Computed values

Within GGA-PBE, ZnMn6GeC2 (P4/mmm, #123) is found to have a magnetic moment per atom of 0.8 Bohr magnetons per atom.